reaction CH3C(CH2)CH2* → tmm* + H* on Mo/N-terminated β-Mo2N(001), tmm: trimethylenemethane
functional: rev-vdW-DF2
C-H distance in the transition state (breaking bond): 1.56 Å
magnitude of the transition state's imaginary frequency (rigid slab): 905 cm-1
net Bader charge on the adsorbate in the transition state: -0.90 e
zero-point correction to the forward barrier: -0.17 eV

SiClF* → SiCl* + F* step on the Ni-terminated δ-Ni$_2$Si(100) slab (axes b < a < c)
functional: rev-vdW-DF2
F-Si distance in the transition state (breaking bond): 2.13 Å
magnitude of the transition state's imaginary frequency (rigid slab): 185 cm-1
net Bader charge on the adsorbate in the transition state: -0.25 e
zero-point correction to the forward barrier: -0.03 eV

the gas-phase ion-pair formation e⁻ + HNsBu2 → CH3CHNHCH(CH3)CH2CH3⁺ + C2H5⁻ + e⁻, parent molecule: di-sec-butylamine
functional: PBE0-D3(BJ)//ωB97X-D3(BJ)
remark: not checked against measurements
thermochemical threshold energy at 0 K: 8.67 eV

β-phase Si$_3$N$_4$ (0001) surface with areal densities of 6.0 NH$_2$/nm² and 6.0 NH/nm², gain peak (mostly the bend of NH bonded to two Si; the highest in wavenumber of 3 such) in the infrared difference spectrum (after less before, reacting groups only, field normal to the surface, 20 cm-1 line width) of the step N-H* + SiH2I2 → N-SiH2I* + HI, simulation cell of 1.5 nm²
functional: r2SCAN+rVV10
remark: not checked against measurements; the product may have lower forms
infrared intensity gained (per cell, as that of one line of the same height): 92 km/mol

ceria (CeO2) in Fm-3m, interstitial H
functional: hybrid DFT (HSE06)
remark: not checked against measurements
zero phonon line (hole capture at charge 0): 2.92 eV
relaxation energy (hole capture at charge 0): 0.82 eV
mean phonon energy (hole capture at charge 0): 63 meV
lower bound on the Huang Rhys factor (hole capture at charge 0): 12.9
classical barrier to nonradiative capture (hole capture at charge 0): 1.36 eV
emission peak if radiative (hole capture at charge 0): 2.11 eV

Al$_2$O$_3$/4H-SiC(0001), Al atom (bonded to 3 O at 1.81 to 1.85 Å and 1 C at 2.02 Å; 1.3 Å into the amorphous Al2O3 from the interface at the C face (000-1) of 4H-SiC) in a stack
functional: HSE06 ΔSCF
remark: atoms' shifts narrowly missed their lab check; one small model of the interface; the frozen core made Al's shifts 12% off in test molecules
core-level Al 2p binding-energy shift (relative to the mean line inside the amorphous Al2O3): -0.23 eV

TiSi in Pnma, Si vacancy
functional: RPBE + transition-state theory with r2SCAN vibrations
remark: the same calculation in r2SCAN missed its lab check on diffusion in compounds
log10 of the defect's own diffusion coefficient in cm²/s at 300 °C (along b): -8.5

splitting of adsorbed HN(CH$_3$)$_2$ into adsorbed N(CH$_3$)$_2$ and one hydrogen adatom on the silicon-terminated (10$\bar{1}$1) plane of hexagonal MoSi$_2$
functional: r2SCAN+rVV10//rev-vdW-DF2
remark: not checked against measurements
reaction energy (each species adsorbed separately): -0.35 eV

N occupying the oxygen site in amorphous 3:1:1 In-Ga-Zn oxide, averaged across sites, E$_F$ at the CBM, relative to half the N$_2$ and half the O$_2$ energies
functional: hybrid DFT (HSE06)
remark: a learned potential made the glass; not checked against measurements, and a related check on crystals missed; a single hole may be bound too weakly
formation energy (charge 0): 4.65 eV

CuAu-ordered Ga$_{0.5}$Al$_{0.5}$As in P$\bar{4}$m2, Ta interstitial, ordered structure, atoms exchanged with the bulk elements
functional: rev-vdW-DF2 with HSE06 band edges
remark: a lower state may be missing; not checked against measurements
formation energy with Fermi level in mid gap: 3.80 eV
most stable charge with Fermi level in mid gap: 1 e

the reaction CHCHC(O)CHCHC* + O* → CCHCHC(O)CHC* + OH* on Mo(110)
functional: rev-vdW-DF2
remark: not checked against measurements
reaction energy (each species adsorbed separately): 0.90 eV

surface reaction N$_2$H$_4$(ads) → 2 NH$_2$(ads) on Rh(111) with 1.3 preadsorbed acetylacetonate ligands per nm², 1.57 nm² cell, acac: acetylacetonate
functional: optB88-vdW//rev-vdW-DF2
remark: the same calculation in rev-vdW-DF2 missed its lab check on clean surfaces' barriers
activation barrier from the adsorbed reactant: 0.44 eV
reverse activation barrier from the separately adsorbed products: 1.57 eV

ScCl(SH)⁺ formation from gaseous ScCl$_2$(SH)⁺ by neutral loss of Cl
functional: ωB97M-V//ωB97X-D3(BJ)
remark: not checked against measurements
dissociation energy at 0 K: 2.45 eV

O_i near the a-HfO$_2$/a-InGaZnO$_4$ interface, d = 1.4 Å from interface 1 into a-InGaZnO$_4$, bonding: 1 O (q = +2), 1 Ga + 3 Zn (q = -2)
functional: HISS
remark: one site in one model; a metastable level in HSE06; the defect moves or rebonds away from this site; the same calculation in HSE06 missed its lab check
transition level above valence band of amorphous InGaZnO4 (+1/0): 1.33 eV

gas-phase dissociative electron attachment e⁻ + AlMe2(SH) → AlMe(SH) + CH3⁻
functional: PBE0-D3(BJ)//ωB97X-D3(BJ)
remark: not checked against measurements
thermochemical threshold energy at 0 K: 3.43 eV

the gas-phase reaction NBr3 → NBr2 + Br
functional: CCSD(T)//PBE0-D3(BJ)
remark: not checked against measurements
bond dissociation enthalpy at 298 K: 117.1 kJ/mol

bare Ru(0001), ordered monolayer of the carboxylic acid C7H6O2 (R-COOH → RCOO* + ½ H2, R = phenyl), 3.17 molecules per nm², 1 per cell
functional: optB88-vdW on rev-vdW-DF2 geometries
remark: this kind of calculation missed its lab check; such changes were mostly too negative; noisy by about 0.05 eV
change in work function on coating: -1.59 eV

the gas-phase reaction In(NMe2)2(OiPr) → In(NMe2)(OiPr) + NMe2
functional: PBE0-D3(BJ)
In-N distance to the leaving ligand in the reactant: 2.014 Å
total Wiberg-Mayer bond order to the leaving ligand: 0.87
relaxed force constant of the bond that breaks: 242 N/m
Bader charge on the leaving ligand in the reactant: -0.51 e
electronic dissociation energy to unrelaxed fragments: 224 kJ/mol

P21/c monoclinic phase of ZrO$_2$ with Ti dopants occupying 25% of cation sites, zero pressure, one Zr$_{24}$Ti$_8$O$_{64}$ SQS
functional: r2SCAN+rVV10
effective coordination number of Ti: 5.8
mean bond length of Ti: 1.999 Å
effective coordination number of Zr: 6.7
mean bond length of Zr: 2.130 Å
effective coordination number of O: 3.3
mean bond length of O: 2.097 Å

gas-phase dissociative ionization e⁻ + ZnH(NEt2) → Zn(NEt2) + H⁺ + 2 e⁻
functional: r2SCAN-D4//ωB97X-D3(BJ)
remark: not checked against measurements
thermochemical threshold energy at 0 K: 17.05 eV

FeSi-type ruthenium monosilicide in P2$_1$3, Sn-for-Si substitution
functional: DD-RSH-CAM
distance from the Sn atom to its nearest neighbour, Ru (charge 0): 2.52 Å
displacement of the Sn atom from the lattice site (charge 0): 0.06 Å
distance from the Sn atom to its nearest neighbour, Ru (charge -1): 2.54 Å
displacement of the Sn atom from the lattice site (charge -1): 0.03 Å

an extra B atom in amorphous Ta2N, relaxed from the largest voids, mean over sites
functional: DFT (r2SCAN)
remark: this method missed its lab check; a learned potential made the glass; some hops end in hardly any well; the glass settled further at some sites; single hops understate the barrier to diffusion
barrier of the easiest single hop: 1.26 eV
solution energy at the easiest hop's saddle (against bulk B): 0.72 eV

bare NiSi(010), in the setting Pnma, whose b is the shortest axis, surface Si atom (bonded to 4 Ni and Si, and to N of the adsorbate; 0.2 Å above the adsorbate-free surface's top heavy atom) beside intact adsorbed SiMe3(NMe2), coverage 0.89 per nm²
functional: r2SCAN on r2SCAN+rVV10 geometries
remark: the thin slab distorts; the surface is metastable, as it has a lower form
Bader charge of Si (ground state): 0.69 e
Bader charge of Si (with the core hole, counting its charge): -0.04 e

Si(001) with an overlayer of SiO$_2$ (model 2), Si atom (bonded to 4 Si at 2.34 to 2.39 Å; 2.3 Å from the defect's centre; 1.5 Å into the Si from the interface) at an O vacancy with added H (charge +1; 1.3 Å into the Si from the interface) in a stack
functional: r2SCAN ΔSCF on HSE06 geometries
remark: atoms' shifts narrowly missed their lab check; one small model of the interface; the frozen core made Si's shifts 12% too large in test molecules
core-level Si 2p binding-energy shift (relative to the mean line inside the Si without the defect): 0.41 eV

gaseous CoCl, name: cobalt monochloride
functional: ωB97M-V//ωB97X-D3(BJ)
Co 4s share of the extra electron's orbital in the relaxed anion: 71 %
Cl 3p share of the extra electron's orbital in the relaxed anion: 10 %
share of the extra electron's orbital in the relaxed anion that lies outside the free atoms' occupied shells: 15 %
root-mean-square radius of the extra electron's orbital in the relaxed anion: 2.1 Å

SiCl4 adsorbed on Si-terminated tetragonal WSi2(112)
functional: RPBE//rev-vdW-DF2
remark: the same calculation in rev-vdW-DF2 missed its lab check
adsorption energy (negative if bound): 0.23 eV
formation energy (against HCl(g), SiH4(g) and H2(g)): -2.52 eV

non-crystalline In–Ga–Zn oxide with [In]:[Ga]:[Zn] = 10:1:1, O atom (neighbours In at 2.19 Å (which has 6 O), In at 2.20 Å (5 O), In at 2.25 Å (6 O)), non-defective cell, melt-quench realization 4
functional: r2SCAN ΔSCF
remark: not checked against measurements; a learned potential made the glass
core-level O 1s binding-energy shift (relative to its element's mean in the defect-free film): -0.22 eV

(31$\bar{4}$3) twin interface in Hf (hcp)
functional: RPBE
remark: not checked against measurements; may depend on the cell's size; the boundary is a wide layer
work of separation: 2.71 J/m²

first intermediate in the aqueous cleavage of the Si-O bond of Si(OSiH3)2(NH2)-OSiH3 (a cluster model of silicon oxynitride) by water (helped by H3PO4), 3 further explicit waters, etchant at 1 mol/L, associative path; at this point: adduct
functional: ωB97M-V/SMD//B3LYP-D4
Si-O Wiberg bond order (bond to the leaving group): 0.71
intrinsic atomic orbital charge on the central Si: 1.87 e
intrinsic atomic orbital charge on the leaving O: -1.01 e

monoclinic gallium oxide, Ti-for-Ga substitution adjacent to a vacancy on the Ga sublattice, charge 0, spin 1, on the Ga site with 4 O at a mean 1.84 Å and the Ga site with 4 O at a mean 1.84 Å, about C2h symmetry, nucleus: Ti with 6 O at 1.96 to 1.97 Å, part of the defect, 3.71 Å from the atom with the most spin
functional: r2SCAN on HSE06 geometries
remark: transition-metal guests' couplings missed their lab check; in a test radical the isotropic part was over 25% off the all-electron value
isotropic ⁴⁷Ti hyperfine coupling a: 0.10 MHz
axial ⁴⁷Ti hyperfine coupling b (A∥ = a + 2b): -0.09 MHz

SiH$_4$ on Si-terminated Mo$_5$Si$_3$(110)
functional: optB88-vdW//rev-vdW-DF2
remark: the same calculation in rev-vdW-DF2 missed its lab check; some starts fell apart, so it may be short-lived
adsorption energy (negative if bound): -1.00 eV

clean amorphous Al$_2$O$_3$, reaction Hf(MeCp)2Me(OMe) → Hf(MeCp)2(OMe)* + Me* (Hf(MeCp)2Me(OMe) = methoxo(methyl)bis(methylcyclopentadienyl)hafnium), supercell area of 1.11 nm²
functional: ωB97M-V//r2SCAN+rVV10
remark: not checked against measurements; one patch of a glass that a learned potential made
reaction energy (from the separated reactants to the adsorbed products): -3.08 eV